Compound, Space group, Case, Theory, Unit cell dimension c [angstrom], Crystallographic density Dx [g/cm³], ⟨dNN⟩ [angstrom], Shortest N nearest-neighbour distance [angstrom], Longest N bond length in the first coordination shell [angstrom], out-of-plane strain ε⊥ for the (10-10) orientation [%]
GaIn3N4, P3m1, ε_biax = +1.2% in the (10-10) plane, PBE, 11.52, 6.401, 2.105, 1.966, 2.221, -0.970